[DFT-r2SCAN] Ag3Sn (Cmcm, orthorhombic): states at Fermi level with spin-orbit coupling = 0.25 per eV per atom
[r²SCAN+rVV10] CaSnBi2 (P4/mmm, tetragonal): states at Fermi level with spin-orbit coupling = 0.39 per eV per atom
[DFT-r2SCAN] Ag3Au6Ga (P21/m, monoclinic): states at Fermi level with spin-orbit coupling = 0.29 per eV per atom
[DFT-r2SCAN] U2SeS (R-3m, rhombohedral): states at Fermi level with spin-orbit coupling = 0.56 per eV per atom